crystal, symmetry, case, theory, remark, a_iso(⁷Li) [MHz], b(⁷Li) in A∥ = a + 2b [MHz], quadrupole coupling constant χ(⁷Li) [MHz], site spin magnetisation (Voronoi-cell integration) [electrons]
indium gallium zinc oxide InGaZnO4, P2/m, "Li_Zn-V_O pair, Ga and Zn ordered in rows, charge 0, spin 1/2, on the O site with 3 In and 1 Zn at a mean 2.12 Å, about Cs symmetry, nucleus: Li with 4 O at 1.91 to 2.00 Å, part of the defect, 3.93 Å from the atom with the most spin", DD-PBE0 on HSE06 geometries, this charge is never the stable one, 0.40, 0.76, -0.15, 0.043